Simulation summary

At the SevenNet-0 (machine-learned potential) level, NaLaTi2O6 (sodium lanthanum titanate) [P4/mmm, tetragonal] (-1.2% strain applied along the [010] axis) shows a volume of 11.9 Å³/atom.